* AuBa2La [P4mm], substitutional Ga impurity at the Au site (GaAu), 1/8 substitution: DFT (PBEsol) density of states within about 0.4 eV of the Fermi level 1.303 states/eV per atom